{"formula": "BaCaMgAsP", "sg": "Cmc21, no. 36", "xc": "r2SCAN and r2SCAN+rVV10", "remark": "signs depend on the cell's orientation", "EO coefficient r33 [pm/V]": 4.71, "EO coefficient r13 [pm/V]": -1.19, "EO coefficient r42 [pm/V]": -1.08, "EO coefficient r23 [pm/V]": -0.89, "EO coefficient r51 [pm/V]": -0.18}
{"formula": "Y3PO3", "sg": "C2/m, no. 12", "case": "electrons", "xc": "HSE06 + spin-orbit coupling", "Seebeck coefficient (1e+18 cm⁻³ doping, 600 K) [μV/K]": -771, "Seebeck coefficient (1e+19 cm⁻³ doping, 600 K) [μV/K]": -573, "Seebeck coefficient (1e+20 cm⁻³ doping, 600 K) [μV/K]": -376, "Seebeck coefficient (1e+21 cm⁻³ doping, 600 K) [μV/K]": -186}
{"formula": "Sr2Mn3(HPO4)2(PO4)2", "sg": "P21/c, no. 14", "xc": "r2SCAN+U", "rms displacement of O along the a axis at 298 K [Å]": 0.109, "RMS atomic displacement (O, b axis, 298 K) [Å]": 0.116, "rms displacement of O along c at 298 K [Å]": 0.098}
{"formula": "Ba5PN5", "sg": "C2/m", "xc": "DFT (r2SCAN)", "P–N nearest-neighbor distance [Å]": 1.67, "Ba–N nearest-neighbor distance [Å]": 2.51}